Computed values

isolated Mn⁰–As⁰ atom pair, lowest unrestricted SCF solution located by scalar-relativistic r²SCAN => expectation value of S² at a separation of 0.25 Å 2.01, expectation value of S² at a separation of 0.3 Å 2.00, expectation value of S² at a separation of 0.35 Å 0.00, expectation value of S² at a separation of 0.4 Å 0.00, expectation value of S² at a separation of 0.45 Å 0.00, expectation value of S² at a separation of 0.5 Å 0.00
Mo3B2 in P4/mbm, tetragonal, no grain boundaries, completely diffuse surface scattering, orientation average by PBEsol + a Boltzmann size-effect model (remark: not checked against measurements; its bulk resistivity comes from a calculation that missed its lab check) => ρ(295 K) of a square wire, w = h = 5 nm 39.1 uOhm cm, ρ(295 K) of a square wire, w = h = 10 nm 29.7 uOhm cm, ρ(295 K) of a square wire, w = h = 20 nm 25.2 uOhm cm, ρ(295 K) of a square wire, w = h = 50 nm 22.6 uOhm cm
single Cu adatom on the W(110) surface whose outermost layer is one-quarter Sn by RPBE (remark: not checked against measurements; the added element's arrangement is assumed) => minimum activation energy for surface diffusion by hopping 0.659 eV
the reaction Ti(N(CH3)2)Cl* → TiCl* + N(CH3)2* on Si-terminated C54-TiSi2(111) by optB88-vdW//rev-vdW-DF2 (remark: the same calculation in rev-vdW-DF2 missed its lab check) => activation barrier relative to the adsorbed reactant 0.14 eV
wurtzite GaN, Er_Ga, charge state q = 0 by PBEsol (partly with r²SCAN force constants) + T-matrix (remark: not checked against measurements; from a small supercell, whose images affect the defect strongly) => phonon-scattering resonance frequency f_res 2.5 THz
amorphous In-Zn-O with In:Zn = 1:2, O atom (bonded to 1 In and 3 Zn; 3.05 Å from the defect) at an O vacancy holding one H (charge +1; as H on metal; the missing O was bonded to 1 In and 3 Zn; nearest metals Zn at 1.6 Å, Zn at 2.3 Å, In at 2.3 Å, Zn at 2.9 Å and Zn at 3.6 Å) by LAK on r²SCAN geometries (remark: such values missed their lab check; a learned potential made the glass; includes a lasting rearrangement of the glass) => ¹⁷O quadrupole coupling C_Q (eQV_zz/h) -2.15 MHz
CsCl-type MgRh in Pm-3m by r²SCAN (remark: not checked against measurements) => Mg s-orbital share of the PDOS at EF 14 %, percentage Mg p character of the projected density of states at the Fermi level 5 %, Rh s-orbital share of the PDOS at EF 8 %, percentage Rh p character of the projected density of states at the Fermi level 8 %, PDOS_Rh-d(EF)/ΣPDOS(EF) 65 %
F-doped Σ3 (111)[1-10] symmetric tilt grain boundary of fcc Ir, A = 0.77 nm² per solute by r²SCAN (remark: only its sign was checked against measurements) => ΔW_sep per solute atom (Rice-Wang), solute at the most stable site of either fracture surface, negative for embrittlement -4.04 eV, change in ideal work of separation per area, solute in its most stable free-surface site on either side -0.84 J/m²
C in place of one Al atom 5.4 Å below the Al-terminated Al3Ti(110) surface, C relaxes off the site by RPBE on rescaled rev-vdW-DF2 geometries (remark: the same calculation in rev-vdW-DF2 missed its lab check on pure metals) => E_sub (C from CH4(g) − 2 H2(g), Al to Al(s)) 3.75 eV
non-crystalline In–Ga–Zn oxide with [In]:[Ga]:[Zn] = 1:3:6, O atom (bonded to 1 Ga and 2 Zn; 2.81 Å from the defect) at an O vacancy holding one H (charge +1; as H on metal; the missing O was bonded to 2 Ga and 2 Zn; nearest metals Ga at 1.9 Å, Zn at 2.1 Å, Zn at 2.5 Å, Ga at 3.0 Å and Zn at 3.1 Å) by r²SCAN (remark: not checked against measurements; a learned potential made the glass; without the cell's charged background, about 0.2 eV higher per unit of positive charge; with the core hole its sign may differ) => initial-state O 1s binding energy relative to the average for oxygen in the defect-free film 0.08 eV, O 1s binding energy shift in the initial-state approximation, relative to the same atom without the defect 0.02 eV
bare α-Al2O3(0001), C atom (in CHO2; bonded to H and 2 O) of reacted HCOOH (split into CHO2 (on Al) and H (on O)), coverage 0.73 per nm² by PBEsol ΔSCF on r²SCAN+rVV10 geometries (remark: other products may be lower; less sure, as electrons probably drifted into a level that the hole pulls down) => C 1s XPS peak position on a binding-energy scale zeroed at the adsorbate-free surface's vacuum level and calibrated with one measured line 293.35 eV
orthorhombic (Pca2_1) Hf0.5Zr0.5O2(001) ferroelectric capacitor with W-terminated WN(0001) electrodes at zero bias, 8-cation-layer film, cation-ordered, WN electrodes (NiAs structure) strained to the film's lattice, monodomain, sharp interfaces, polarization referenced to the cubic fluorite phase by LDA on r²SCAN+rVV10 geometries (remark: the same calculation in HSE06 missed its lab check; the electrode is strained by up to 7.2%) => electron injection barrier at the electrode from which the polarization points away 1.81 eV, electron SBH at the interface on the head side of the polarization vector 1.75 eV, p-type Schottky barrier with polarisation pointing away from the interface 2.19 eV, Φp (P pointing toward the interface) 2.25 eV
In-substituted SiGe (F-43m, Si-site dopant fraction 6.25%, dopant concentration 1.5×10²¹ cm⁻³), ordered alloy, periodic dopants in charge state q = 0, undoped lattice parameters from r2SCAN, w/o SOC by LAK on r²SCAN geometries (remark: not checked against measurements) => Fermi energy measured down from the top of the valence band in the dopant-free host with as many holes and a uniform neutralizing background 0.440 eV
H⁻ production by DEA to gas-phase CHFBr with CFBr as the neutral fragment by ωB97M-V//ωB97X-D3(BJ) (remark: not checked against measurements) => 0 K thermochemical limit for the reaction 2.43 eV
m-ZrO2, Ge_Zr–O_i complex, charge 0, on the O site with 4 Zr at 2.15 to 2.27 Å, atom: Zr with 8 O at 2.03 to 2.66 Å, 2.7 Å from the defect by r²SCAN => ground-state Bader charge of Zr 2.66 e, Δq_Bader(Zr) relative to the pristine bulk -0.01 e
C in Fd-3m, cubic, under uniaxial strain perpendicular to (100), in-plane lattice parameters fixed by HSE06 on r²SCAN geometries (remark: past the first instability in r2SCAN; on a coarse k-mesh that may miss the band edges) => bandgap at the r2SCAN peak stress 0.18 eV
SiO2/4H-SiC (polar faces), O atom (bonded to 2 Si at 1.67 to 1.68 Å with an angle of 120°; 5.9 Å from the defect's centre; 1.0 Å into the amorphous SiO2 from the interface at the Si face (0001) of 4H-SiC) at interstitial H (charge -1; 4.7 Å into the amorphous SiO2 from the interface at the C face (000-1) of 4H-SiC) in a stack by r²SCAN ΔSCF on HSE06 geometries (remark: atoms' shifts narrowly missed their lab check; one small model of the interface) => O 1s BE shift vs. the same atom without the defect -0.51 eV
HCOOH/α-cristobalite SiO2(101) with 4.9 F nm⁻², adsorbed without dissociation, 0.61/nm² by r²SCAN+rVV10 => O-H(ads)···F hydrogen bond length (shortest, H···F) 1.99 angstrom, largest-magnitude change in C-O bond length on adsorption (signed) -0.012 angstrom, largest-magnitude change in O-H bond length on adsorption (signed) 0.003 angstrom, largest-magnitude change in C-H bond length on adsorption (signed) -0.001 angstrom
orthorhombic Pca2_1 ZrO2 doped with Sn on 3.12% of the cation sites, with uncompensated vacancies on 3.12% of the O sites, unstressed, one Zr31SnO62 special quasi-random structure, single-domain, long axis labelled 1, positive 3 along the polarization relative to the fluorite parent phase by GGA-PBEsol (remark: not checked against measurements) => elastic tensor component C11 336 GPa, elastic tensor component C22 341 GPa, elastic tensor component C33 332 GPa, elastic tensor component C23 114 GPa, elastic tensor component C13 102 GPa, elastic tensor component C12 131 GPa
zincblende InAs, Mo_In, optimal growth conditions for doping, Mo at -0.35 eV and In at -0.43 eV on a chemical-potential scale where the pure elements are 0 by r²SCAN+rVV10 with HSE06 band edges (remark: the defect may not keep this charge in a larger cell; not checked against measurements) => formation energy E_f of the defect with charge +2 for a Fermi level at the top of the valence band 2.08 eV
oxidative attack of aqueous HO2⁻ on the In–P bond of the In(OH)2(H2O)–PH2 cluster model of InP, 3 extra explicit H2O, [etchant] = 1 M, multistep oxidation pathway by PBE0-D3(BJ)/SMD//B3LYP-D4 (remark: this method missed its lab check; B3LYP-D4 and ωB97M-V disagree, so the saddle may be misplaced; the metal has fewer neighbors than in many solids, so may react far more easily than its film; the metal may hold too few waters; ωB97M-V's barriers on metals are below measured ones) => overall free-energy barrier ΔG‡ (25 °C, largest climb from the reactants or any earlier minimum) 94.3 kJ/mol, log10 of the reaction rate per bond in 1/s from the Eyring equation at 25 °C with 1 M etchant -3.7
H-transfer step from adsorbed CH3C(CH3)OH to the Cu(111) surface, CH3C(CH3)OH* → CH3C(CH3)O* + H* by harmonic transition-state theory on optB88-vdW//rev-vdW-DF2 (remark: the same calculation in rev-vdW-DF2 missed its lab check on barriers) => log10 of the forward rate constant in s⁻¹ at 200 °C 11.9, log10 of the forward rate constant in s⁻¹ at 300 °C 12.4, log10 of the forward rate constant in s⁻¹ at 400 °C 12.8, log10 of the reverse reaction rate per site in s⁻¹ at unit coverages and 300 °C 5.3
H interstitial in amorphous In-Zn-O (In:Zn = 2:1), structure 1, 168 atoms per cell, EF = EC, μ = ½E(H2) by r²SCAN (remark: a learned potential made the glass; not checked against measurements; includes a lasting rearrangement of the glass) => defect formation energy at the lowest-energy site (q = -1, OH beside two trapped electrons) -0.13 eV
electron-induced heterolysis BCl(NH2) → BCl⁺ + NH2⁻ in the gas phase by CCSD(T)//ωB97X-D3(BJ) (remark: not checked against measurements) => 0 K thermochemical limit for the reaction 13.17 eV